Calculated properties

hybrid DFT (HSE06) predicts that Gd incorporated on the Si sublattice in Si2ON2 [No. 36] (remark: not checked against measurements) has a zero phonon line (electron capture at charge 0) of 5.52 eV, a relaxation energy (electron capture at charge 0) of 1.46 eV, a mean phonon energy (electron capture at charge 0) of 78 meV, a classical barrier to nonradiative capture (electron capture at charge 0) of 2.84 eV, an emission peak if radiative (electron capture at charge 0) of 4.07 eV and an emission width at 300 K (electron capture at charge 0) of 0.83 eV. r²SCAN with HSE06 band edges + a polaron self-interaction correction gives the Na interstitial in ordered Sc0.125Al0.875N [No. 8] (ordered alloy) (remark: a lower state may be missing) a zero phonon line (hole capture at charge 0) of 4.69 eV, a relaxation energy (hole capture at charge 0) of 0.53 eV, a mean phonon energy (hole capture at charge 0) of 87 meV, a lower bound on the Huang Rhys factor (hole capture at charge 0) of 6.2, a classical barrier to nonradiative capture (hole capture at charge 0) of 8.10 eV and an emission width at 300 K (hole capture at charge 0) of 0.52 eV. hybrid DFT (HSE06) gives La incorporated on the C sublattice in 4H-SiC (lattice site of multiplicity 2 and Wyckoff letter b, bonded to 4 Si, bond lengths averaging 1.88 Å) (remark: not checked against measurements) a zero phonon line (hole capture at charge -1) of 2.22 eV, a relaxation energy (hole capture at charge -1) of 0.26 eV, a mean phonon energy (hole capture at charge -1) of 81 meV, a lower bound on the Huang Rhys factor (hole capture at charge -1) of 3.2, a classical barrier to nonradiative capture (hole capture at charge -1) of 3.77 eV and an emission peak if radiative (hole capture at charge -1) of 1.96 eV. DD-RSH-CAM predicts that the Li interstitial in α-quartz GeO2 (remark: a lower state may be missing; this method missed its lab check on levels) has a zero phonon line (hole capture at charge 0) of 8.18 eV, a relaxation energy (hole capture at charge 0) of 2.33 eV, a mean phonon energy (hole capture at charge 0) of 63 meV, a lower bound on the Huang Rhys factor (hole capture at charge 0) of 36.9, a classical barrier to nonradiative capture (hole capture at charge 0) of 3.67 eV and an emission peak if radiative (hole capture at charge 0) of 5.85 eV. hybrid DFT (HSE06) predicts that Mn on Zn's site in wurtzite ZnO [P63mc] (remark: this method missed its lab check on levels) has a zero phonon line (electron capture at charge +1) of 1.43 eV, a relaxation energy (electron capture at charge +1) of 1.29 eV, a mean phonon energy (electron capture at charge +1) of 71 meV, a lower bound on the Huang Rhys factor (electron capture at charge +1) of 18.3 and a classical barrier to nonradiative capture (electron capture at charge +1) of 0.00 eV. hybrid DFT (HSE06) predicts that Rh on Ge's site in alpha-GeTe [R3m] (remark: this method missed its lab check on levels) has a zero phonon line (electron capture at charge -2) of 0.44 eV and a relaxation energy (electron capture at charge -2) of 0.33 eV. DD-RSH-CAM predicts that Zn incorporated on the Ga sublattice in ordered Ga0.125Al0.875N [No. 8] (ordered alloy) (remark: a lower state may be missing; this method missed its lab check on levels) has a zero phonon line (electron capture at charge 0) of 4.54 eV, a relaxation energy (electron capture at charge 0) of 0.84 eV, a mean phonon energy (electron capture at charge 0) of 70 meV, a lower bound on the Huang Rhys factor (electron capture at charge 0) of 12.1, a classical barrier to nonradiative capture (electron capture at charge 0) of 4.08 eV and an emission peak if radiative (electron capture at charge 0) of 3.70 eV. DD-RSH-CAM predicts that Rh incorporated on the Ga sublattice in beta-Ga2O3 (Wyckoff letter i, multiplicity 4, bonded to 6 O, mean bond length 2.00 Å) has a zero phonon line (electron capture at charge +1) of 3.46 eV, a relaxation energy (electron capture at charge +1) of 0.84 eV, a mean phonon energy (electron capture at charge +1) of 85 meV, a lower bound on the Huang Rhys factor (electron capture at charge +1) of 9.9, a classical barrier to nonradiative capture (electron capture at charge +1) of 2.04 eV and an emission peak if radiative (electron capture at charge +1) of 2.62 eV. r²SCAN with HSE06 band edges predicts that Pt incorporated on the Ga sublattice in wurtzite GaN has a zero phonon line (electron capture at charge +1) of 2.06 eV, a relaxation energy (electron capture at charge +1) of 0.49 eV, a mean phonon energy (electron capture at charge +1) of 68 meV, a lower bound on the Huang Rhys factor (electron capture at charge +1) of 7.3, a classical barrier to nonradiative capture (electron capture at charge +1) of 1.25 eV and an emission width at 300 K (electron capture at charge +1) of 0.46 eV. DD-RSH-CAM gives Be incorporated on the Ga sublattice in GaInZnO4 [No. 160] (remark: this method missed its lab check on levels) a zero phonon line (electron capture at charge 0) of 1.79 eV, a relaxation energy (electron capture at charge 0) of 1.25 eV, a mean phonon energy (electron capture at charge 0) of 50 meV, a lower bound on the Huang Rhys factor (electron capture at charge 0) of 25.1 and a classical barrier to nonradiative capture (electron capture at charge 0) of 0.06 eV. r²SCAN with HSE06 band edges predicts that interstitial Ag in zinc-blende AlAs [F-43m] (remark: a lower state may be missing) has a zero phonon line (hole capture at charge 0) of 1.91 eV, a relaxation energy (hole capture at charge 0) of 0.12 eV and an emission width at 300 K (hole capture at charge 0) of 0.19 eV. r²SCAN with HSE06 band edges predicts that Ge on Hf's site in HfZrO4 [P21] (an ordered alloy) has a zero phonon line (hole capture at charge -2) of 3.58 eV, a relaxation energy (hole capture at charge -2) of 1.25 eV, a mean phonon energy (hole capture at charge -2) of 57 meV, a lower bound on the Huang Rhys factor (hole capture at charge -2) of 21.9, a classical barrier to nonradiative capture (hole capture at charge -2) of 1.08 eV and an emission width at 300 K (hole capture at charge -2) of 0.70 eV. hybrid DFT (HSE06) predicts that Ag on Zr's site in ZrO2 [P42/nmc] has a zero phonon line (electron capture at charge -2) of 3.33 eV, a relaxation energy (electron capture at charge -2) of 1.25 eV, a mean phonon energy (electron capture at charge -2) of 55 meV, a lower bound on the Huang Rhys factor (electron capture at charge -2) of 22.7, a classical barrier to nonradiative capture (electron capture at charge -2) of 0.86 eV and an emission peak if radiative (electron capture at charge -2) of 2.08 eV. DD-RSH-CAM gives Ge incorporated on the Zn sublattice in ZnTe [No. 216] a zero phonon line (electron capture at charge +1) of 1.73 eV, a relaxation energy (electron capture at charge +1) of 0.36 eV, a mean phonon energy (electron capture at charge +1) of 17 meV, a lower bound on the Huang Rhys factor (electron capture at charge +1) of 21.5, a classical barrier to nonradiative capture (electron capture at charge +1) of 1.31 eV and an emission peak if radiative (electron capture at charge +1) of 1.37 eV. r²SCAN+rVV10 with HSE06 band edges gives H incorporated on the Sb sublattice in zinc blende AlSb (remark: a charge may not be stable) a zero phonon line (hole capture at charge -1) of 0.96 eV, a relaxation energy (hole capture at charge -1) of 0.50 eV, a mean phonon energy (hole capture at charge -1) of 22 meV, a lower bound on the Huang Rhys factor (hole capture at charge -1) of 22.6, a classical barrier to nonradiative capture (hole capture at charge -1) of 0.10 eV and an emission width at 300 K (hole capture at charge -1) of 0.39 eV. r²SCAN with HSE06 band edges gives the Au interstitial in β-Si3N4 (remark: a lower state may be missing; a charge may not be stable) a zero phonon line (hole capture at charge 0) of 3.19 eV, a relaxation energy (hole capture at charge 0) of 0.92 eV, a mean phonon energy (hole capture at charge 0) of 74 meV, a lower bound on the Huang Rhys factor (hole capture at charge 0) of 12.5, a classical barrier to nonradiative capture (hole capture at charge 0) of 1.40 eV and an emission width at 300 K (hole capture at charge 0) of 0.65 eV.